formula & symmetry & system & theory & remark & result \\
\hline
tin molybdenum telluride (SnMoTe₄) & P2/m, #10 & - & rev-vdW-DF2 & - & volume 28.7 Å³/atom \\
manganese bismuth telluride (MnBi₂Te₄) & - & ultrathin sheet, biaxially strained in plane by +6% & PBEsol & - & electron affinity (EA) 4.78 eV \\
hafnium zirconium niobium oxide (Hf₂ZrNbO₈) & Pmm2, #25 & uniaxial strain ∥ [001]: -1.2% & PBEsol & doubtful & N(E) within ~0.4 eV of EF 0.253 states/eV per atom \\
Al3 B1 In2 N6 & Cm, #8 & - & PBE & - & calculated lowest direct bandgap 1.659 eV \\
SnMgO2 & Pm & at 16 GPa & MACE-MPA-0+D3(BJ) (machine-learned potential) & - & volume 12.8 Å³/atom \\
Nb1 S1 Te1 & P3m1, #156 & - & PBE+D3(BJ) & - & ρ 6.402 g cm⁻³; nearest-neighbor distance averaged over all atoms 2.601 Å; a-axis lattice constant 3.441 Å; unit-cell edge length c 25.56 Å; average of the 6 shortest interatomic distances from the Nb site 2.632 Å \\
potassium bromide (K₂Br₃) & R-3c, #167 & - & PBE & doubtful: it relaxed to a cell whose proportions differ from the given one's by over 8% & volume 40.8 Å³/atom \\
Nb1 S2 Se2 W1 & P-6m2, #187 & (0001) in-plane biaxial strain of +1% & PBE+D3(BJ) & - & N(E) within ~0.2 eV of EF 0.502 states/eV per atom; E_strain 2.628 meV per atom; average in-plane normal stress (+ tensile, − compressive) 2.313 GPa \\